Computed values

At the ωB97M-V//r2SCAN+rVV10 level, the reaction Mo(cht)(CO)3 → Mo(cht)(CO)2* + CO (Mo(cht)(CO)3 = tricarbonyl(cycloheptatriene)molybdenum) at a full inhibitor layer of trimethoxy(propyl)silane (bound by Si(nPr)(OMe)3 + H* → SiC5H13O2* + CH4O; 2.8 per nm²) on amorphous SiO2 with 4.1 OH/nm² (cell footprint 1.45 nm²) (remark: not checked against measurements; a structure isn't fully relaxed; from a constrained structure, not a true saddle; one patch of a glass that a learned potential made; the slab has a lower form) shows a transition-state energy (relative to the separated reactants) of 3.70 eV, an activation barrier (from the adsorbed state) of 4.34 eV and a shift of the transition-state energy by the inhibitor (inhibited less uninhibited surface, each at its best site) of 3.34 eV.